Simulation summary

crystal & space group & theory & minimum direct band gap in r2SCAN (starting point of the model) [eV] \\
\hline
TaNb$_2$N$_5$ & Cmc2$_1$ & DFT-r2SCAN & 1.42 \\